Computed values

crystal	symmetry	theory	result
cubic ordered ZnSe0.75S0.25	P-43m	r²SCAN	electron occupation of the 3d subshell per zinc atom 10; VBM-referenced center of mass of the occupied Zn 3d partial DOS -6.36 eV; electron occupation of the 4p subshell per selenium atom 5.2; VBM-referenced center of mass of the occupied Se 4p partial DOS -2.41 eV; electron occupation of the 3p subshell per sulfur atom 5.2; VBM-referenced center of mass of the occupied S 3p partial DOS -2.89 eV
Au6Zn12Sn	R-3m	r²SCAN	electron occupation of the 5d subshell per gold atom 9.8; DOS-weighted average of E − E_F over occupied Au 5d states -5.12 eV; electron occupation of the 3d subshell per zinc atom 10; DOS-weighted average of E − E_F over occupied Zn 3d states -7.60 eV; electron occupation of the 5s subshell per tin atom 1.9; DOS-weighted average of E − E_F over occupied Sn 5s states -7.26 eV
tetragonal K2TeO2F4	I4/m	r²SCAN	electron occupation of the 2p subshell per oxygen atom 5.0; VBM-referenced center of mass of the occupied O 2p partial DOS -0.84 eV; electron occupation of the 2p subshell per fluorine atom 5.6; VBM-referenced center of mass of the occupied F 2p partial DOS -3.42 eV
monoclinic CrPSe3S	C2/m	r²SCAN+rVV10	electron occupation of the 3d subshell per chromium atom 4.7; VBM-referenced center of mass of the occupied Cr 3d partial DOS -2.26 eV; electron occupation of the 3p subshell per phosphorus atom 2.9; electron occupation of the 4p subshell per selenium atom 4.4; VBM-referenced center of mass of the occupied Se 4p partial DOS -2.88 eV; electron occupation of the 3p subshell per sulfur atom 4.6
LaRhPdGe2	P4/nmm	r²SCAN	electron occupation of the 5d subshell per lanthanum atom 2.1; DOS-weighted average of E − E_F over occupied La 5d states -2.71 eV; electron occupation of the 4f subshell per lanthanum atom 0.2; DOS-weighted average of E − E_F over occupied La 4f states -2.05 eV; electron occupation of the 4d subshell per rhodium atom 8.3; DOS-weighted average of E − E_F over occupied Rh 4d states -2.91 eV
orthorhombic SrZn2Ti2O7	Imm2	r²SCAN	electron occupation of the 3d subshell per zinc atom 9.9; VBM-referenced center of mass of the occupied Zn 3d partial DOS -4.76 eV; electron occupation of the 3d subshell per titanium atom 2.0; VBM-referenced center of mass of the occupied Ti 3d partial DOS -3.37 eV; electron occupation of the 2p subshell per oxygen atom 5.1; VBM-referenced center of mass of the occupied O 2p partial DOS -2.65 eV
orthorhombic Gd3NbO4S3	Pna21	r²SCAN	electron occupation of the 5d subshell per gadolinium atom 1.5; VBM-referenced center of mass of the occupied Gd 5d partial DOS -3.42 eV; electron occupation of the 4f subshell per gadolinium atom 7.1; VBM-referenced center of mass of the occupied Gd 4f partial DOS -3.67 eV; electron occupation of the 4d subshell per niobium atom 2.8; VBM-referenced center of mass of the occupied Nb 4d partial DOS -4.41 eV
orthorhombic SrPdAu2Ge	Imm2	r²SCAN	electron occupation of the 4d subshell per palladium atom 9.4; DOS-weighted average of E − E_F over occupied Pd 4d states -2.88 eV; electron occupation of the 5d subshell per gold atom 9.7; DOS-weighted average of E − E_F over occupied Au 5d states -4.77 eV; electron occupation of the 4s subshell per germanium atom 1.6; DOS-weighted average of E − E_F over occupied Ge 4s states -9.00 eV